DFT results

Task: estimate the DFT-r2SCAN result for CrPt₅ (Cmmm).
Answer: average volume per atom 15.0 Å³ per atom